DFT results

Within HSE, F on O's site next to La on Zr's site in monoclinic ZrO2 (space group P21/c) (charge +1, spin 1/2, on the O site with 3 Zr at a mean 2.09 Å, about C1 symmetry, nucleus: Zr with 7 O at 2.03 to 2.32 Å, 3.95 Å from the atom with the most spin) (remark: a lower, rearranged state exists) is found to have a quadrupole interaction constant eQV_zz/h for zirconium-91 of 25.3 MHz, an asymmetry parameter of the electric-field-gradient (EFG) tensor of 0.76, a Voronoi spin population of the atom of 0.005 electrons, a s-projected spin magnetization within the atom's PAW sphere of 0.001 electrons, a p contribution to the site's PAW-sphere spin magnetisation of 0.002 electrons and a d-orbital spin population in the atom's PAW sphere of 0.001 electrons. Within DD-PBE0 on HSE06 geometries, substitutional iron on the hafnium site (FeHf) in ordered Hf0.5Zr0.5O2 (space group Pc) (polar orthorhombic phase, Hf and Zr in alternate (001) planes, charge +1, spin 5/2, about C1 symmetry, nucleus: Zr with 7 O at 2.03 to 2.25 Å, 3.31 Å from the atom with the most spin) (remark: not checked against measurements; a lower, rearranged state exists) is found to have a quadrupole interaction constant eQV_zz/h for zirconium-91 of 20.2 MHz.